With RPBE//rev-vdW-DF2, we obtain for Ru(acac)2(CO)2 adsorbed on Ru(10-15) precovered with 5.9 Si per nm² (1.69 nm² cell, acac: acetylacetonate) (remark: the same calculation in rev-vdW-DF2 missed its lab check on clean surfaces) a surface binding energy of the adsorbate, E_b (negative if bound) of 0.88 eV.
With RPBE//rev-vdW-DF2, we obtain for CH₃CH₂OH adsorbed on the (111) face of rhodium after preadsorption of 1.9 C5H4CH3 groups per nm² (lateral cell area: 1.57 nm²) (remark: the same calculation in rev-vdW-DF2 missed its lab check on clean surfaces) a surface binding energy of the adsorbate, E_b (negative if bound) of 0.30 eV.
Calculations on O₂ adsorbed on the (211) face of iridium after preadsorption of 1.6 C5H4CH3 groups per nm² (lateral cell area: 1.82 nm²) with optB88-vdW//rev-vdW-DF2 (remark: the same calculation in rev-vdW-DF2 missed its lab check on clean surfaces; an adsorbed state may be short-lived) yield a surface binding energy of the adsorbate, E_b (negative if bound) of -2.70 eV.
With r2SCAN+rVV10//rev-vdW-DF2, we obtain for F-precovered Mo(110) (10.7 F per nm²) with adsorbed (CH₃)₂NNH₂ (lateral cell area: 1.12 nm²) (remark: the same calculation in rev-vdW-DF2 missed its lab check on clean surfaces; the layer rearranges into a higher form than its reference, and a lower one may exist; the layer has a lower arrangement that the search missed) a surface binding energy of the adsorbate, E_b (negative if bound) of -2.11 eV and a ΔΔE_ads vs. clean surface (positive = weaker binding) of -0.14 eV.
Calculations on AlEt3 adsorbed on hydroxylated bixbyite Y2O3(111), with 3.1 bridging OH per nm² (non-dissociative adsorption, θ = 0.52 nm⁻²) with ωB97M-V//r2SCAN+rVV10 (remark: not checked against measurements; counts from the monomer, though the vapour can be largely dimers) yield an adsorption energy, negative when adsorption is favourable of -2.94 eV.
Calculations on RuO₄ on aminated m-HfO₂(001) (3.8 bridging NH₂ and 3.8 bridging OH per nm²) (non-dissociative adsorption, θ = 0.95 nm⁻²) with HSE06-D3//r2SCAN+rVV10 (remark: not checked against measurements; the surface is metastable, as it has a lower form) yield an adsorption energy, negative when adsorption is favourable of -0.68 eV.
Calculations on AlH₂(N(CH₃)₂) on the Al-terminated NiAl(100) surface with r2SCAN+rVV10//rev-vdW-DF2 (remark: the same calculation in rev-vdW-DF2 missed its lab check) yield a surface binding energy of the adsorbate, E_b (negative if bound) of -3.47 eV and an E_f (vs. Al(s), CH₄(g), NH₃(g), H₂(g)) of -0.72 eV.
With RPBE-D3//r2SCAN+rVV10, we obtain for ZrCl₄/β-Si₃N₄(101̄0) (clean surface) (non-dissociative adsorption, θ = 0.76 nm⁻²) (remark: not checked against measurements; the gap nearly closes, so it's sensitive to the cell and method; at best metastable, as a reacted form is lower in r2SCAN+rVV10) an adsorption energy, negative when adsorption is favourable of -0.77 eV.
With RPBE-D3//r2SCAN+rVV10, we obtain for SiMe3(NHSiMe3) adsorbed on bare GaN(10-10) (non-dissociative adsorption, θ = 0.55 nm⁻²) (remark: not checked against measurements; at best metastable, as a reacted form is lower in r2SCAN+rVV10) an adsorption energy, negative when adsorption is favourable of -1.34 eV.
With rev-vdW-DF2//r2SCAN+rVV10, we obtain for HNMe2 adsorbed on bare tetragonal SrTiO3(001), TiO2-ended (non-dissociative adsorption, θ = 0.83 nm⁻²) (remark: the real surface's reconstruction is left out) an adsorption energy, negative when adsorption is favourable of -1.40 eV.
Calculations on O₃/α-Al₂O₃(11̄02), hydroxylated (terminal OH: 4.1 nm⁻², bridging OH: 4.1 nm⁻²) (non-dissociative adsorption, θ = 0.82 nm⁻²) with r2SCAN+rVV10 (remark: not checked against measurements) yield an adsorption energy, negative when adsorption is favourable of -1.06 eV.
Calculations on CH₃C(CH₂)CH₃ on Al/Cu-terminated θ-CuAl₂(101) with RPBE//rev-vdW-DF2 (remark: the same calculation in rev-vdW-DF2 missed its lab check) yield a surface binding energy of the adsorbate, E_b (negative if bound) of 0.16 eV and an energy of formation from CH₄(g) and H₂(g) of 3.83 eV.
With RPBE//rev-vdW-DF2, we obtain for SiCl4 adsorbed on Si-terminated CoSi2(111) precovered with 2.7 Me-amd per nm² (1.49 nm² cell, Me-amd: N,N'-dimethylacetamidinate) (remark: the same calculation in rev-vdW-DF2 missed its lab check on clean surfaces; the layer has a lower arrangement that the search missed) a surface binding energy of the adsorbate, E_b (negative if bound) of -0.16 eV.
With RPBE//rev-vdW-DF2, we obtain for MoOCl₄ adsorbed on a silicon-terminated Mo₃Si(110) slab precovered with 7.4 chlorine atoms per nm² (lateral cell area: 1.35 nm²) (remark: the same calculation in rev-vdW-DF2 missed its lab check on clean surfaces; the layer rearranges into a higher form than its reference, and a lower one may exist) a surface binding energy of the adsorbate, E_b (negative if bound) of 0.48 eV.
With RPBE//rev-vdW-DF2, we obtain for CH₃I on the (111) surface of platinum (remark: the same calculation in rev-vdW-DF2 missed its lab check) a surface binding energy of the adsorbate, E_b (negative if bound) of -0.26 eV and a formation energy relative to CH₄(g), HI(g) and H₂(g) of 0.48 eV.
Calculations on Sc(MeCp)3 adsorbed on Al/Sc-terminated Al3Sc(111) precovered with 2.0 (MeCp) per nm² (lateral cell area: 2.03 nm²) with RPBE//rev-vdW-DF2 (remark: the same calculation in rev-vdW-DF2 missed its lab check on clean surfaces; the surface itself rearranges) yield a surface binding energy of the adsorbate, E_b (negative if bound) of 1.08 eV and a ΔΔE_ads vs. clean surface (positive = weaker binding) of 1.22 eV.